CSi in P6_3mc, C on the Si sublattice at the C-terminated core of the 30° basal-plane Shockley partial, 4H polytype, Burgers vector 1/3⟨1-100⟩, line along ⟨11-20⟩, glide plane (0001), core structure: glide set, with its core atoms paired along the line, one defect per 12.3 Å of line by r2SCAN -> distance between C and its closest neighboring atom at the core, charge 0 1.58 Å, Löwdin charge on C at the dislocation core in charge state 0 0.10 e, core-centre distance of the minimum-energy site, charge 0 1.6 Å, percentage excess in Voronoi volume, in the pristine core, at its preferred site in charge state 0 -1.4 %
GaAs in F-43m, C on Ga's site at the Ga core of the Lomer edge dislocation, Burgers vector 1/2⟨110⟩, line along ⟨110⟩, glide plane (001), core structure: 5/7 ring, one defect per 16.0 Å of line by r2SCAN (remark: the crystal between the cell's cores is strongly sheared) -> nearest-neighbor distance of C in bulk, q = +1 2.11 Å, q_Löwdin(C), bulk, defect charge +1 -0.46 e